Simulation summary

With DFT-r2SCAN, we obtain for the (10-12) surface of CeCo4B in P6/mmm a surface energy γ of 2.16 J/m².

With DFT-r2SCAN, we obtain for the (10-10) surface of RaSr7Al12O24Se2 in R3m a surface energy γ of 1.32 J/m².

Calculations on the (001) surface of BaGaN in P4/nmm with DFT-r2SCAN yield a surface energy γ of 0.41 J/m².

Calculations on the (001) surface of Ga2VO4 in Imma with DFT-r2SCAN yield a surface energy γ of 0.96 J/m².

With DFT-r2SCAN, we obtain for the monoclinic YZrNi2(11-2) surface in P21/m, no. 11 (without spin polarization) a surface energy γ of 1.53 J/m².

With r2SCAN+rVV10, we obtain for the orthorhombic La5Ge2C2(210) surface in Pbam, no. 55 a surface energy γ of 1.01 J/m².

With DFT-r2SCAN, we obtain for the cubic Pt7Ag(111) surface in Fm-3m, no. 225 a surface energy γ of 1.59 J/m².

With r2SCAN+rVV10, we obtain for the orthorhombic NaGe3Te4(201) surface in Cmmm, no. 65 a surface energy γ of 0.32 J/m².

Calculations on the (10-2) surface of Mg4Mn5Te3O18 in P-1 with r2SCAN+U yield a surface energy γ of 1.14 J/m².

With r2SCAN+rVV10, we obtain for the orthorhombic CsPrZnSe3(010) surface in Cmcm, no. 63 a surface energy γ of 0.34 J/m².

With r2SCAN+rVV10, we obtain for the monoclinic In3AsSe3(10-1) surface in Cm, no. 8 a surface energy γ of 0.60 J/m².

Calculations on the tetragonal Ba3GeO5(101) surface in I4/mcm, no. 140 with DFT-r2SCAN yield a surface energy γ of 0.74 J/m².